Computed values

formula	symmetry	case	functional	remark	result	lab value
tetragonal iron trigallide (FeGa₃)	P4₂/mnm, No. 136	(001)-oriented surface, 13.0 Å film	MACE-MPA-0 (machine-learned potential)	-	surface energy per unit area 1.27 J/m2	-
Bi₄Te₃S₃	-	2D form	PBE+rVV10L	-	electron affinity 5.11 eV	-
t-lanthanum orthoniobate (001)	-	8.8 Å film	TPSS	-	ionization energy 6.90 eV	-
orthorhombic LaTeCl	Pnma, No. 62	neutral lanthanum vacancy, 24-atom cell, from the pure elements	DFT-PBEsol	-	defect formation enthalpy ΔHf 6.80 eV	-
monoclinic Cd₈Se₅Te₃	Cm, No. 8	-	DFT-r2SCAN	-	calculated largest gap near EF 0.719 eV; calculated E_LUMO − E_HOMO 0.719 eV	-
Pb3S2Se	P-3m1	(11-20) surface, 6.3 Å film	LAK	-	calculated band gap 0.00 eV	-
rhombohedral gallium monosulfide (GaS)	R-3m, No. 166	chlorine on the sulfur site, under +2.4% of biaxial strain in the (0001) plane, 1 in 32	r²SCAN+D4	doubtful	ΔE_sub 1.39 eV	-
Fe5Ni	R-3m	(11-20) surface, 5.8 Å film	DFT-PBE	-	average nearest-neighbor distance 2.326 Å; z_max − z_min of the slab's atomic positions 4.644 Å; min. internuclear distance 2.283 Å	-
trigonal CdHgZn₂S₄ (cadmium mercury zinc sulfide)	P3m1, No. 156	antimony on the zinc site (site 2 of 2), 1 in 8	DFT-r2SCAN	-	ΔE_sub 3.54 eV	-
ThCd3	-	(0001) film, about 10 Å thick, with Ag for the outermost Cd	DFT-PBEsol	doubtful	density of states N(E) averaged over approximately EF ± 0.2 eV 0.884 states/eV per atom	-
BaBiO2Br	I4mm	(100) surface, 4.1 Å film	SCAN	-	electron affinity 2.78 eV	-
monoclinic YGaSc₃N₅ (yttrium gallium scandium nitride)	Cm, No. 8	-	DFT-PBEsol	-	V/N 11.6 Å^3/atom	-
tetragonal Ti₂HfCN₂	I4/mmm, No. 139	vanadium on the titanium site, 1 in 10	MACE-MPA-0 (machine-learned potential)	-	ΔE_sub 1.59 eV	-
hexagonal indium(II) sulfide (InS)	P6₃/mmc, No. 194	2D form, 2 layers	PBE+D3(BJ)	-	energy of cleavage 0.30 J/m2	-
Cu3Pt	Pm-3m	(111) surface, 6.5 Å film	PW91	doubtful: it includes the strain energy of another functional's geometry	surface energy per unit area 1.39 J/m2	-
YAgTe2	P-421m	-	DFT-PBEsol	-	formation energy from the elements -0.91 eV atom⁻¹	-
RbNa	Pm-3m	-	PBEsol+D3(BJ)	doubtful	ΔH_mix from the Im-3m end members Rb and Na 31.64 meV/atom	-
trigonal InGaPAs (11-20)	P3m1, No. 156	4.1 Å film	DFT-PBEsol	-	average nearest-neighbor distance 2.375 Å; z_max − z_min of the slab's atomic positions 2.871 Å; min. internuclear distance 2.292 Å	-
monoclinic TaNbP₂ (tantalum niobium phosphide)	Cm, No. 8	neutral tantalum vacancy (site 3 of 3), 36-atom cell	AM05	-	calculated E_LUMO − E_HOMO 0.000 eV	-
tetragonal titanium orthosilicate (TiSiO₄)	I4₁md, No. 109	-	MACE-MPA-0 (machine-learned potential)	-	V/N 9.3 Å^3/atom	-
α-PbO	P4/nmm	Ga substituting for Pb, 1 in 16	DFT-r2SCAN	doubtful: it includes the strain energy of another functional's geometry	ΔE_sub 0.36 eV	-
graphite (carbon)	P6₃/mmc, No. 194	2D form, 1 layer	DFT (LDA)	-	energy of cleavage 0.15 J/m2	-
trigonal TiMoC (titanium molybdenum carbide)	P3m1, No. 156	-	PET-OMAD-S (machine-learned potential)	doubtful: the cell is unstable against strain in DFT	bulk elastic modulus 212 GPa	-
Ge2STe	Cm	(010) surface, 4.0 Å film	WC	-	ionization energy 4.93 eV	-
orthorhombic CsRbO₂ (cesium rubidium oxide)	Imm2, No. 44	(100)-oriented surface, 4.2 Å film	HSE06@PBE	-	calculated band gap 2.42 eV	-
alpha-tin(II) oxide	-	neutral hydrogen interstitial defect, under -0.75% of biaxial strain in the (001) plane, 32-atom cell	DFT-r2SCAN	-	density of states N(E) averaged over approximately EF ± 0.4 eV 0.071 states/eV per atom	-
Ti2CN	Pmm2	-	DFT-r2SCAN	-	a 2.681 Å; cell parameter along the b axis 2.974 Å; unit-cell edge length c 5.146 Å	-
cubic palladium diselenide	-	phosphorus on the selenium site, 1 in 16	DFT-PBEsol	doubtful: it includes the strain energy of another functional's geometry	ΔE_sub -0.20 eV	-
monoclinic ScYN₂ (scandium yttrium nitride)	C2, No. 5	-	PET-OMat-S+D3(BJ) (machine-learned potential)	-	arithmetic mean of the Voigt and Reuss shear moduli 134.7 GPa; isotropic Young's modulus in the Voigt–Reuss–Hill (VRH) scheme 321.8 GPa	-
Al2PAs	R3m	(11-20) surface, 3.9 Å film	DFT-r2SCAN	-	electron affinity 3.69 eV	-
α-cristobalite SiO2	P43212	(001) surface, 5.3 Å film	HSE06@PBE	-	electron affinity 4.12 eV	SiO2 (amorphous): electron affinity = 0.9 eV (298 K)
Al5P3Sb2	Cm	-	PET-MAD-S 1.6 (machine-learned potential)	-	arithmetic mean of the Voigt and Reuss shear moduli 37.84 GPa; isotropic Young's modulus in the Voigt–Reuss–Hill (VRH) scheme 95.26 GPa; maximum phonon frequency at Γ (simulation cell) 414.8 cm^-1; Poisson's ratio (Hill) 0.259; empirically estimated Vickers hardness 5.714 GPa; longitudinal acoustic velocity (polycrystalline average) 5.940 km/s	-